{"formula": "HfWO₅", "sg": "#6", "case": "biaxial ε_∥ = +2%, (100) plane", "xc": "DFT (PBE)", "volume [Å³ per atom]": 14.4}